{"compound": "La17Sn6WO36", "space_group": "P1, no. 1", "method": "r2SCAN", "remark": "the magnetic order is undecided", "total magnetic moment per atom [μB per atom]": 0.02}
{"compound": "Bi4HgSe7", "space_group": "C2/m, no. 12", "method": "r²SCAN+rVV10", "total magnetic moment per atom [μB per atom]": 0.00}
{"compound": "Mg8Cd3SnS12", "space_group": "P1, no. 1", "method": "r²SCANh", "total magnetic moment per atom [μB per atom]": 0.00}
{"compound": "Co15B16Sb", "space_group": "Cm, no. 8", "method": "r2SCAN", "total magnetic moment per atom [μB per atom]": 0.00}
{"compound": "hcp Ni", "space_group": "P63/mmc", "method": "r2SCAN", "total magnetic moment per atom [μB per atom]": 0.73, "experiment": "Ni (Fm-3m): saturation moment per atom = 0.6 μB (bulk)"}
{"compound": "YGaN2", "space_group": "Pmc21, no. 26", "method": "r2SCAN", "total magnetic moment per atom [μB per atom]": 0.00}
{"compound": "Li2Ni3Zn4", "space_group": "P-3m1, no. 164", "method": "r2SCAN", "total magnetic moment per atom [μB per atom]": 0.00}
{"compound": "NiC4O4", "space_group": "Pa-3", "method": "r²SCAN+rVV10", "total magnetic moment per atom [μB per atom]": 0.00}
{"compound": "Ba7ZnAs16S32", "space_group": "P1, no. 1", "method": "HSEsol", "total magnetic moment per atom [μB per atom]": 0.00}
{"compound": "PdSnSe2", "space_group": "Pbcm, no. 57", "method": "r2SCAN", "total magnetic moment per atom [μB per atom]": 0.00}
{"compound": "Sr2Au6Si3", "space_group": "R-3c, no. 167", "method": "r2SCAN", "total magnetic moment per atom [μB per atom]": 0.00}
{"compound": "TiV2O4", "space_group": "Fd-3m, no. 227", "method": "r²SCAN+rVV10", "total magnetic moment per atom [μB per atom]": 0.00}
{"compound": "Mg3Ni2Ga9", "space_group": "Immm, no. 71", "method": "r²SCAN+rVV10", "total magnetic moment per atom [μB per atom]": 0.00}
{"compound": "MoSb2O6", "space_group": "C2/m, no. 12", "method": "r²SCAN+rVV10", "total magnetic moment per atom [μB per atom]": 0.00}
{"compound": "Ba2Pt", "space_group": "R-3m, no. 166", "method": "r²SCAN+rVV10", "total magnetic moment per atom [μB per atom]": 0.00}
{"compound": "Y4As3", "space_group": "R-3m, no. 166", "method": "r²SCAN+rVV10", "total magnetic moment per atom [μB per atom]": 0.00}
{"compound": "Pd3Te4", "space_group": "R-3m", "method": "r²SCAN+rVV10", "total magnetic moment per atom [μB per atom]": 0.00}
{"compound": "Zr2PtSi2", "space_group": "Immm, no. 71", "method": "r2SCAN", "total magnetic moment per atom [μB per atom]": 0.00}
{"compound": "Mg16Co15SnGe16", "space_group": "I-42m, no. 121", "method": "PBEsol", "total magnetic moment per atom [μB per atom]": 0.00}
{"compound": "Ca6AuIn2", "space_group": "P-62m, no. 189", "method": "r2SCAN", "total magnetic moment per atom [μB per atom]": 0.19}
{"compound": "Lu11Y12TaO26(O2)11", "space_group": "P1, no. 1", "method": "r2SCAN", "total magnetic moment per atom [μB per atom]": 0.00}
{"compound": "YSc3O6", "space_group": "P21/m, no. 11", "method": "r²SCAN+rVV10", "total magnetic moment per atom [μB per atom]": 0.00}
{"compound": "RhNbO4", "space_group": "I41md", "method": "r²SCAN+rVV10", "total magnetic moment per atom [μB per atom]": 0.00}
{"compound": "B2 ZrPd", "space_group": "Pm-3m, no. 221", "method": "LDA", "total magnetic moment per atom [μB per atom]": 0.00}
{"compound": "LaGaTe2", "space_group": "P21/m, no. 11", "method": "HSE06+D3", "total magnetic moment per atom [μB per atom]": 0.00}
{"compound": "LiAu3Ga3", "space_group": "R-3, no. 148", "method": "r2SCAN", "total magnetic moment per atom [μB per atom]": 0.00}
{"compound": "PtZnGa", "space_group": "Pnma, no. 62", "method": "r2SCAN", "total magnetic moment per atom [μB per atom]": 0.00}
{"compound": "Li3InO3", "space_group": "P-31c, no. 163", "method": "r2SCAN", "total magnetic moment per atom [μB per atom]": 0.00}
{"compound": "CdSbP", "space_group": "C2", "method": "r²SCAN+rVV10", "total magnetic moment per atom [μB per atom]": 0.00}
{"compound": "InSb3Se6", "space_group": "P21/m", "method": "r2SCAN", "total magnetic moment per atom [μB per atom]": 0.00}
{"compound": "ZrFe3", "space_group": "P-4m2, no. 115", "method": "r2SCAN", "total magnetic moment per atom [μB per atom]": 1.56}
{"compound": "diamond cubic Si", "space_group": "Fd-3m, no. 227", "method": "HSE06", "total magnetic moment per atom [μB per atom]": 0.00}